Simulation summary

DFT (r2SCAN) gives orthorhombic LiFe(CN2)2 (space group Pnnm, orthorhombic) an E_f of -0.21 eV per atom.

DFT (r2SCAN) predicts that hexagonal Ba2AgAuBi2 (space group P-6m2, hexagonal) has a volume per atom of 33.2 Å³ per atom.

DFT (r2SCAN) gives tetragonal Fe2Ni3Be (space group P4/mmm, tetragonal) a shear modulus of 100 GPa and an elastic modulus of 257 GPa.

DFT (r2SCAN) gives rhombohedral LuBiO3 (space group R3c, rhombohedral) an E_f of -2.53 eV per atom.

DFT-PBE gives tetragonal LiSi2BO6 (space group I-42d, tetragonal) an E_f of -2.56 eV per atom.

When NaOH (rhombic, Cmcm) is measured, the formation enthalpy is -425 kJ/mol (298 K). DFT-PBE predicts that NaOH (space group P213) has an E_f of -1.28 eV per atom.

DFT-PBE predicts that monoclinic KV2O4 (space group P21/m, monoclinic) has a volume per atom of 13.6 Å³ per atom.

DFT (r2SCAN) predicts that hexagonal LaAuSn (space group P63mc, hexagonal) has a mass density of 9.54 g/cm3, a cohesive energy of 4.49 eV per atom and a DOS at the Fermi level of 0.11 per eV per atom.

HSEsol predicts that BeAl2Te4 (space group I-4) has a volume per atom of 28.0 Å³ per atom.

hybrid DFT (HSE06) predicts that tetragonal RbNaS (space group P4/nmm, tetragonal) has a theoretical E_gap of 3.37 eV.

r²SCAN+rVV10 predicts that cubic Mn5Rh4Te4 (space group P-43m, cubic) has a mass density of 8.39 g/cm3, a cohesive energy of 4.26 eV per atom and a DOS at the Fermi level of 0.304 per eV per atom.

DFT-PBE predicts that tetragonal BaTiO2F (space group P4/mmm, tetragonal) has a mass density of 5.68 g/cm3, an energy relative to competing phases of 169 meV/atom, a cohesive energy of 5.97 eV per atom and a DOS at the Fermi level of 0.23 per eV per atom.